* hydroxylated α-cristobalite SiO2(101) (single silanols, 4.9 OH/nm²), surface O atom (bonded to Si, and to Sb of the adsorbate; 0.4 Å below the adsorbate-free surface's top heavy atom) beside the adsorbed product of the step O-SbI2* + H2O → O-SbI(OH)* + HI (earlier: SbI3 binds at O-H and loses I as HI), at a coverage of 0.61/nm²: r2SCAN ΔSCF on r2SCAN+rVV10 geometries (remark: its lab check passed, but had no case like this; the product may have lower forms; less sure, as electrons probably drifted into a level that the hole pulls down) O 1s binding energy (referenced to the vacuum level of the adsorbate-free surface, calibrated to one measured line) 537.35 eV, O 1s CLS relative to the substrate component -0.62 eV, O 1s XPS shift due to final-state effects, measured from the substrate's own peak -0.73 eV
* hydroxylated (0001) surface of α-Al2O3 with a bridging OH density of 15.3 nm⁻², surface O atom (bonded to H and 2 Al, and to Al of the adsorbate; donating 2 H bonds to O; 0.1 Å above the adsorbate-free surface's top heavy atom) beside the adsorbed product of the step O-H* + AlH3(NEtMe2) → O-AlH2(NEtMe2)* + H2, at a coverage of 0.73/nm²: r2SCAN ΔSCF on r2SCAN+rVV10 geometries (remark: its lab check passed, but had no case like this; the product may have lower forms) O 1s binding energy (referenced to the vacuum level of the adsorbate-free surface, calibrated to one measured line) 536.00 eV, O 1s CLS relative to the substrate component 1.76 eV, initial-state term of ΔEB(O 1s) relative to the substrate line 1.22 eV, O 1s XPS shift due to final-state effects, measured from the substrate's own peak 0.54 eV
* adsorbate-free W (110) facet, O atom (bonded to C and Si, and to W of the surface; one of 2 alike) of intact adsorbed Si(OEt)4, at a coverage of 0.88/nm²: r2SCAN ΔSCF on r2SCAN+rVV10 geometries (remark: its lab check passed, but had no case like this; partly dissociated, with a bond stretched by over 18%; at best metastable, as a reacted form is lower) O 1s core-level binding energy relative to EF (calibrated against one experimental peak) 532.17 eV
* bare β-Si3N4(10-10), O atom (bonded to H and C, and to Si of the surface) of intact adsorbed MeOH, coverage 0.76 per nm²: HSE06 ΔSCF on r2SCAN+rVV10 geometries (remark: its lab check passed, but had no case like this) O 1s binding energy (referenced to the vacuum level of the adsorbate-free surface, calibrated to one measured line) 542.24 eV
* a-HfO2 functionalized with OH at 6.7 groups/nm², surface O atom (bonded to 3 Hf; 3.7 Å below the adsorbate-free surface's top heavy atom) beside intact adsorbed HCHO, at a coverage of 0.84/nm²: r2SCAN ΔSCF on r2SCAN+rVV10 geometries (remark: its lab check passed, but had no case like this; one small patch, and a learned potential made the glass; at best metastable, as a reacted form is lower; a bond of the surface opens) O 1s binding energy (referenced to the vacuum level of the adsorbate-free surface, calibrated to one measured line) 534.40 eV, O 1s CLS relative to the substrate component 0.05 eV, initial-state term of ΔEB(O 1s) relative to the substrate line 0.03 eV, O 1s XPS shift due to final-state effects, measured from the substrate's own peak 0.02 eV
* OH/H-terminated Si(100)-(2×1) (one of each per dimer, all OH on the same side of the dimer row), surface O atom (bonded to H and Si, and to Si of the adsorbate; donating an H bond to O; level with the adsorbate-free surface's top heavy atom) beside intact adsorbed SiCl2, at a coverage of 0.85/nm²: r2SCAN ΔSCF on r2SCAN+rVV10 geometries (remark: its lab check passed, but had no case like this; the surface is metastable, as it has a lower form; at best metastable, as a reacted form is lower) O 1s binding energy (referenced to the vacuum level of the adsorbate-free surface, calibrated to one measured line) 537.72 eV
* hydroxylated wurtzite ZnO(0001) (5.6 bridging OH/nm²), surface O atom (bonded to H and Zn, and to In of the adsorbate; 0.4 Å above the adsorbate-free surface's top heavy atom) beside the adsorbed product of the step O-H* + O-InMe2* → (O)2InMe* + CH4 (earlier: InMe3 binds at O-H and loses Me as CH4), at a coverage of 0.92/nm²: r2SCAN ΔSCF on r2SCAN+rVV10 geometries (remark: its lab check passed, but had no case like this; the slab has an unscreened polarization field; the slab's own field lowers the top's lines by roughly 0.2 eV against the substrate's; the product may have lower forms) O 1s binding energy (referenced to the vacuum level of the adsorbate-free surface, calibrated to one measured line) 534.58 eV, O 1s CLS relative to the substrate component 1.31 eV, initial-state term of ΔEB(O 1s) relative to the substrate line 0.42 eV
* hydroxylated hexagonal La2O3(0001), with 10.0 OH per nm², surface O atom (bonded to 4 La; 3.1 Å below the adsorbate-free surface's top heavy atom) beside intact adsorbed HCOOH, coverage 0.83 per nm²: PBEsol ΔSCF on r2SCAN+rVV10 geometries (remark: its lab check passed, but had no case like this; one of several forms of this termination; the surface is metastable, as it has a lower form; at best metastable, as a reacted form is lower; a bond of the surface opens; a little less sure, as it converged slowly) O 1s binding energy (referenced to the vacuum level of the adsorbate-free surface, calibrated to one measured line) 532.05 eV
* metal-insulator-metal stack (amorphous SiO2, Ru(0001) electrodes, O excess of 1.1 atoms/nm²), O atom (bonded to 1 Nb at 1.80 Å and 1 Ru at 2.05 Å with an angle of 98°; bonded to the added Nb; 2.1 Å into the amorphous SiO2 from the electrode's outer plane) at Nb on Si's site (2.5 Å into the amorphous SiO2 from the electrode's outer plane) in a stack: PBEsol ΔSCF on r2SCAN geometries (remark: atoms' shifts narrowly missed their lab check; one small model of the interface; the oxide's binding energies are probably too high) Fermi-level-referenced O 1s binding energy (calibrated with one measured line) 530.22 eV
* clean monoclinic ZrO2(-111) surface, surface O atom (bonded to 2 Zr, and to Si of the adsorbate; 0.1 Å above the adsorbate-free surface's top heavy atom) beside intact adsorbed SiH(NMe2)3, at a coverage of 0.75/nm²: PBEsol ΔSCF on r2SCAN+rVV10 geometries (remark: its lab check passed, but had no case like this) O 1s binding energy (referenced to the vacuum level of the adsorbate-free surface, calibrated to one measured line) 535.43 eV, O 1s CLS relative to the substrate component 0.09 eV
* clean C54 TiSi2(001) surface, O atom (bonded to S, and to Ti of the surface) of intact adsorbed SO2, at a coverage of 0.64/nm²: RPBE ΔSCF on r2SCAN+rVV10 geometries (remark: its lab check passed, but had no case like this; the thin slab distorts; the surface is metastable, as it has a lower form; at best metastable, as a reacted form is lower) O 1s core-level binding energy relative to EF (calibrated against one experimental peak) 531.48 eV
* In2O3(111) (bixbyite, hydroxylated, bridging OH: 3.4 nm⁻²), surface O atom (bonded to 3 In, and to Sn of the adsorbate; 0.6 Å below the adsorbate-free surface's top heavy atom) beside the adsorbed product of the step O-Sn(NMe2)3* + H2O → O-Sn(NMe2)2(OH)* + HNMe2 (earlier: Sn(NMe2)4 binds at O-H and loses NMe2 as HNMe2), at a coverage of 0.56/nm²: HSE06 ΔSCF on r2SCAN+rVV10 geometries (remark: its lab check passed, but had no case like this; the product may have lower forms) O 1s binding energy (referenced to the vacuum level of the adsorbate-free surface, calibrated to one measured line) 533.91 eV, O 1s CLS relative to the substrate component 0.08 eV
* AlN(10-10) surface with every topmost Al capped by one OH and every topmost N by one H, surface O atom (bonded to H and Al, and to Al of the adsorbate; donating an H bond to O; level with the adsorbate-free surface's top heavy atom) beside intact adsorbed AlMe3, at a coverage of 1.08/nm²: r2SCAN ΔSCF on r2SCAN+rVV10 geometries (remark: its lab check passed, but had no case like this; the surface is metastable, as it has a lower form) O 1s binding energy (referenced to the vacuum level of the adsorbate-free surface, calibrated to one measured line) 536.94 eV
* clean (111) surface of Cu2O, O atom (in C2F3O2; bonded to C, and to Cu of the surface) of reacted CF3COOH (split into C2F3O2 (on Cu) and H (on O)), at a coverage of 0.81/nm²: PBEsol ΔSCF on r2SCAN+rVV10 geometries (remark: its lab check passed, but had no case like this; another termination may be more stable; the surface is metastable, as it has a lower form; includes a rearrangement of the slab; other products may be lower) O 1s binding energy (referenced to the vacuum level of the adsorbate-free surface, calibrated to one measured line) 537.36 eV, O 1s CLS relative to the substrate component 1.35 eV
* bare θ-TaN(0001), ending in Ta, O atom (bonded to 3 Ta of the surface; one of 4 alike) of reacted RuO4 (split into Ru (on Ta) and 4 × O (on Ta)), at a coverage of 1.12/nm²: RPBE ΔSCF on r2SCAN+rVV10 geometries (remark: its lab check passed, but had no case like this; the surface is metastable, as it has a lower form; other products may be lower) O 1s core-level binding energy relative to EF (calibrated against one experimental peak) 530.53 eV
* hydroxylated anatase TiO2(001), with 4.7 terminal OH per nm², surface O atom (bonded to H and 2 Ti; 1.2 Å below the adsorbate-free surface's top heavy atom) beside intact adsorbed Hf(OMe)4, coverage 0.78 per nm²: HSE06 ΔSCF on r2SCAN+rVV10 geometries (remark: its lab check passed, but had no case like this; the real surface's full reconstruction is left out) O 1s binding energy (referenced to the vacuum level of the adsorbate-free surface, calibrated to one measured line) 536.92 eV, O 1s CLS relative to the substrate component 1.17 eV